amorphous SiO₂ surface bearing 4.1 OH groups per nm², reaction Mo(CO)6 → Mo(CO)5* + CO, slab cell with a surface area of 1.45 nm² by rev-vdW-DF2//r2SCAN+rVV10 (remark: r2SCAN+rVV10 missed its lab check on barriers; one patch of a glass that a learned potential made; the slab has a lower form) -> activation barrier (from the adsorbed state) 1.16 eV, transition-state energy (relative to the separated reactants) 0.52 eV
otherwise clean Si(001)-2×1, calculated in a cell of four dimers, reaction H* + H* → H2(g) (recombinative desorption) at neighbouring atoms of two dimers in one row (Si-H and Si-H), lateral cell area of 1.18 nm² by HSE06-D3(BJ)//r2SCAN+rVV10 (remark: r2SCAN+rVV10 missed its lab check on barriers; a bare dimer is flat rather than buckled in some state; a state with two lone dangling bonds may have a lower, spin-polarized form; an unconfirmed saddle) -> activation barrier 2.23 eV, reverse barrier (from the adsorbed products) 0.14 eV